Computed values

According to r²SCAN+rVV10, monoclinic La₄SbAsTe₂ (P2/m, #10) has an elastic shear modulus of 33.6 GPa, a modulus of elasticity in tension of 85.3 GPa, a Poisson ratio of 0.27, a crystallographic density Dx of 6.34 g/cm^3, a modulus of hydrostatic compression of 61.6 GPa and a universal anisotropic index of 2.0. According to r²SCAN+rVV10, hexagonal Ba₄Ir₂CuZn (P6̄m2, #187) has an elastic shear modulus of 6.4 GPa, a modulus of elasticity in tension of 17.5 GPa, a Poisson ratio of 0.38, a crystallographic density Dx of 6.26 g/cm^3, a modulus of hydrostatic compression of 20.0 GPa and a universal anisotropic index of 17. At the DFT (r2SCAN) level, triclinic BaAgF₆ (P1̄, #2) shows an elastic shear modulus of 21.9 GPa, a modulus of elasticity in tension of 56.1 GPa, a Poisson ratio of 0.28, a crystallographic density Dx of 5.17 g/cm^3, a modulus of hydrostatic compression of 40.9 GPa and a universal anisotropic index of 1.5. At the r²SCAN+rVV10 level, rhombohedral InSnSbSe (R3m, #160) shows an elastic shear modulus of 14.5 GPa, a modulus of elasticity in tension of 38.2 GPa, a Poisson ratio of 0.31, a crystallographic density Dx of 5.71 g/cm^3, a modulus of hydrostatic compression of 30.9 GPa and a universal anisotropic index of 5.2. According to DFT (r2SCAN), tetragonal Ti₅WFe₄ (P4/mmm, #123) has an elastic shear modulus of 94.5 GPa, a modulus of elasticity in tension of 246 GPa, a Poisson ratio of 0.30, a crystallographic density Dx of 8.03 g/cm^3, a modulus of hydrostatic compression of 204 GPa and a universal anisotropic index of 0.09. According to DFT (r2SCAN), tetragonal Mg₂PdIn (P4/mmm, #123) has an elastic shear modulus of 29.3 GPa, a modulus of elasticity in tension of 76.4 GPa, a Poisson ratio of 0.30, a crystallographic density Dx of 5.90 g/cm^3, a modulus of hydrostatic compression of 64.8 GPa and a universal anisotropic index of 1.7. At the DFT (r2SCAN) level, rhombohedral AuGaO₂ (R3̄m, #166) shows an elastic shear modulus of 60.1 GPa, a modulus of elasticity in tension of 162 GPa, a Poisson ratio of 0.35, a crystallographic density Dx of 10.3 g/cm^3, a modulus of hydrostatic compression of 173 GPa and a universal anisotropic index of 2.6. At the r²SCAN+rVV10 level, monoclinic NbVSe₄ (P2/m, #10) shows an elastic shear modulus of 20.7 GPa, a modulus of elasticity in tension of 52.3 GPa, a Poisson ratio of 0.26, a crystallographic density Dx of 5.77 g/cm^3, a modulus of hydrostatic compression of 32.8 GPa and a universal anisotropic index of 5.0.